Calculated properties

| Formula | Symmetry | System | Functional | Long-wave refractive index by independent particles | Long-wave birefringence by independent particles |
|---|---|---|---|---|---|
| LiSrSb | Pnma | gap: HSE06, wavelength: 589, thickness: 500 | r²SCAN+rVV10 with independent particles and HSE06's gap, at long wavelengths | 2.94 | 0.040 |